CoIrPt4Al8 (space group C2/m), under biaxial strain of -1.6% in the (010) plane
functional: r2SCAN
average volume per atom: 15 Å³ per atom

TlLi2BiCl6 (space group R-3), pressurized to 2 GPa
functional: PBEsol
average volume per atom: 26 Å³ per atom